Task: estimate the r2SCAN+rVV10 result for a C atom (bonded to H, 2 C and Sc; C-C 1.42 to 1.43 Å, C-Sc 2.44 Å) of intact adsorbed Sc(MeCp)3 on OH-terminated α-cristobalite SiO<sub>2</sub>(101) bearing 4.9 single Si–OH groups per square nanometer (at a coverage of 0.61/nm²) (remark: partly dissociated, with a bond stretched by over 18%).
Answer: bonded C–H distance 1.08 Å and z − z(top heavy atom of the adsorbate-free surface) 1.2 Å

Task: estimate the r2SCAN+rVV10//rev-vdW-DF2 result for the reaction Ru(CH2CHCHCH2)(PhEt)* → Ru(CH2CHCHCH)(PhEt)* + H* on Ru(0001) precovered with 5.0 O per nm² (1.59 nm² cell, PhEt: ethylbenzene) (remark: the same calculation in rev-vdW-DF2 missed its lab check on clean surfaces' barriers).
Answer: E<sub>a</sub>,app (from the gas-phase reactant) -2.44 eV and E<sub>TS</sub>(covered) − E<sub>TS</sub>(clean), both relative to the gas phase 1.12 eV

Q: What does r2SCAN+rVV10 + transition-state theory with a kT/h prefactor give for HfO<sub>2</sub>/Si(001) interface with a nearby oxygen vacancy (1.1 Å into the amorphous HfO2 from interface 1, the upper (001) face of Si against HfO2, total charge 0, reaction: the O vacancy + H2 → 2 H on its cations) (remark: one path at one site in one model; the bonds that change differ from those named; more than one step, with one saddle converged; not checked against measurements)?
A: The log10(k<sub>rev</sub>/s⁻¹) with zero-point energy correction at 125 °C is 0.8 and the log10(k<sub>rev</sub>/s⁻¹) with zero-point energy correction at 400 °C is 6.0.

Q: What does PBEsol on r2SCAN+rVV10 geometries give for a vacuum-separated Hf<sub>0.5</sub>Zr<sub>0.5</sub>O<sub>2</sub> (-111) slab containing 6 cation layers and constructed from the monoclinic structure (space group P21/c) (plane-by-plane Hf–Zr alternation, no passivation, Lu_Hf ×2 and V_O ×1 per 44 Å², dopants in the second cation plane) (remark: not checked against measurements; includes a move of the O vacancy to the surface)?
A: The Lu dopant solution energy vs. bixbyite Lu<sub>2</sub>O<sub>3</sub> taken in and monoclinic HfO<sub>2</sub> expelled is 0.166 eV per Lu and the doping-induced shift of the dopant-side vacuum level relative to the far-side vacuum level is -0.69 eV.